Calculated properties

At the optPBE-vdW level, TiLi2Sr2Se5 (C2/m) shows a calculated E_g of 0.16 eV.